First-principles data

MS-PBEl run on ZrW2Mo3N6 in P312 finished: volume = 10.4 A^3/atom
PBEsol run on Mo4Pd7Pt in C2 finished: volume = 14.6 A^3/atom